First-principles data

bare beta-Si$_3$N$_4$ (0001), band of the rock of CH3 bonded to C (mixed with the rock of CH3 bonded to N; rock of CH2 bonded to C and N; the highest in wavenumber of 4 such; 2 modes per cell) at the reacting site after the step Hf(NEtMe)4 → Hf(NEtMe)3* + NEtMe*, cell area 1.5 nm² by PBEsol (remark: not checked against measurements; the product may have lower forms; rough, from few k-points) => integrated IR absorption intensity per cell, summed over both in-plane polarisations 130 km/mol
hydroxylated rutile SnO2(110), with 4.7 terminal OH and 4.7 bridging OH per nm², band of the O-H stretch of hydrogen-bonded OH bonded to two Sn (6 modes per cell), cell area 1.3 nm² by PBEsol (remark: not checked against measurements) => out-of-plane IR intensity per cell 310 km/mol
OH-terminated α-cristobalite SiO$_2$(101) with 4.9 single Si-OH groups per nm², band of the symmetric C-H stretch of CH3 bonded to Si (2 modes per cell) at the reacting site after the step O-H* + SiMe2(NMe2)2 → O-SiMe2(NMe2)* + HNMe2, cell area 1.6 nm² by r²SCAN+rVV10 (remark: not checked against measurements; the product may have lower forms) => out-of-plane IR intensity per cell 3.2 km/mol
bare Co(0001), band of the up-and-down vibration of H bonded to three Co (one mode per cell) at the reacting site after the step EtSH → SEt* + H* (EtSH dissociates at a bond to H), 0.8 nm² cell by r²SCAN+rVV10 (remark: not checked against measurements; the product may have lower forms) => out-of-plane IR intensity per cell 0.0 km/mol
H/Si(100)-(2×1) at 1 ML coverage (one H on each dimerized Si), band of the symmetric C-H stretch of CH2 bonded to C and N (one mode per cell) at the reacting site after the step Si-H* + Hf(NEtMe)4 → Si-Hf(NEtMe)3* + HNEtMe, cell area 1.2 nm² by PBEsol (remark: not checked against measurements; the product may have lower forms) => out-of-plane IR intensity per cell 2.4 km/mol
AlN(10-10) passivated with one NH$_2$ group on every outermost Al and one H atom on every outermost N, band of the bend of NH bonded to Al and Si (the higher in wavenumber of 2 such; one mode per cell) at the reacting site after the step N-H* + SiMe3(NMe2) → N-SiMe3* + HNMe2, cell area 0.9 nm² by r²SCAN+rVV10 (remark: not checked against measurements; the product may have lower forms) => out-of-plane IR intensity per cell 48 km/mol
H/Ge(100)-(2×1) at 1 ML coverage (one H on each dimerized Ge), band of the antisymmetric Mo-O stretch of O bonded to Mo (one mode per cell) at the reacting site after the step Ge-H* + MoO2Cl2 → Ge-MoO2Cl* + HCl, cell area 1.3 nm² by r²SCAN+rVV10 (remark: not checked against measurements; this method's intensities are noisy on Si and Ge, and weak ones by twofold or more; the product may have lower forms) => out-of-plane IR intensity per cell 11 km/mol
hydroxylated α-Al$_2$O$_3$(0001) (15.3 bridging OH/nm²), band of the Al-O stretch of OH bonded to two Al (mixed with the bend of OH bonded to two Al; motion of the slab's own bonds; the higher in wavenumber of 2 such; one mode per cell) at the reacting site after the step O-H* + MoOCl4 → O-MoOCl3* + HCl, cell area 1.4 nm² by PBEsol (remark: not checked against measurements; the product may have lower forms; less sure, as it couples to atoms that were held) => out-of-plane IR intensity per cell 3.7 km/mol
Ru(0001) (clean), band of the C-H stretch of CH3 bonded to Ru and Si (the 2nd highest in wavenumber of 3 such; one mode per cell) at the reacting site before the step Cl* + SiMe3* → SiMe3Cl (earlier: SiMe3Cl dissociates at its bond to Cl), cell area 1.0 nm² by r²SCAN+rVV10 (remark: not checked against measurements) => out-of-plane IR intensity per cell 1.3 km/mol
Ga$_2$O$_3$(010) (β phase, hydroxylated, terminal OH 5.8/nm², bridging OH 5.8/nm²), band of the O-H stretch of OH bonded to Ga (4 modes per cell), cell area 1.4 nm² by PBEsol (remark: not checked against measurements) => out-of-plane IR intensity per cell 62 km/mol
hydroxylated monoclinic ZrO2(-111), with 4.5 bridging OH per nm², band of the O-H stretch of OH bonded to two Zr (the lower in wavenumber of 2 such; one mode per cell) at the reacting site after the step O-H* + HfCl4 → O-HfCl3* + HCl, 1.3 nm² cell by rev-vdW-DF2 (remark: not checked against measurements; the product may have lower forms) => out-of-plane IR intensity per cell 20 km/mol
hydroxyl-terminated monoclinic HfO$_2$(-111) with 2.3 terminal and 2.3 bridged OH per nm², band of the O-H stretch of hydrogen-bonded OH bonded to two Hf (the 2nd highest in wavenumber of 3 such; one mode per cell) at the reacting site after the step (O)2HfCl2* + H2O → (O)2HfCl(OH)* + HCl (earlier: HfCl4 binds at O-H and loses Cl as HCl, then the grafted group loses Cl as HCl to another O-H), cell area 1.3 nm² by PBEsol (remark: not checked against measurements; the product may have lower forms) => out-of-plane IR intensity per cell 30 km/mol
otherwise hydrogen-passivated Si$_{0.25}$Ge$_{0.75}$(001)-2×1 surface, band of the symmetric Si-H stretch of SiH3 bonded to Si (2 modes per cell) at the reacting site after the step Si2H6(g) → SiH3* + SiH3* (at the two atoms of one dimer (bare Si and bare Si)), cell area 2.5 nm² by r²SCAN+rVV10 (remark: not checked against measurements; this method's intensities are noisy on Si and Ge, and weak ones by twofold or more; the product may have lower forms) => out-of-plane IR intensity per cell 35 km/mol
H-terminated 4H-SiC(0001) with bilayer steps, band of the bend of CH bonded to three Si (4 modes per cell) at the reacting site before the step H* + H* → H2(g) (at two neighbouring atoms of a step's edge (C-H and C-H); with very narrow terraces), cell area 2.6 nm² by rev-vdW-DF2 (remark: not checked against measurements) => out-of-plane IR intensity per cell 21 km/mol